Simulation summary

Sr₃LaFe₄O₁₂ (Im-3m, #229) | r2SCAN+U | computed band gap in the semiconducting spin channel 1.38 eV
Al₂O₃ (C2/m, #12) | r²SCAN | formation energy relative to the convex hull 88 meV/atom | cohesive energy of the solid 6.36 eV per atom | crystallographic density Dx 3.08 g/cm³; vs experiment: density 3600 kg/m³ (θ, approximate value); Al2O3 (phase not stated): cohesive energy 3081.9 kJ/mol (atomization enthalpy from thermochemical formation enthalpies)
MnAsSe (Pmn2₁, #31) | r²SCAN | nearest-neighbour bond length d(As–Se) 2.43 Å | nearest-neighbour bond length d(Mn–As) 2.58 Å
RbMnCr₂O₈ (P-1, #2) | r2SCAN+U | hole mass mh at 6 degrees from [1−10] 3.1 m_0 | mh at 4° to the (001) plane normal 12 m_0 | hole mass mh at 7 degrees from [110] 25 m_0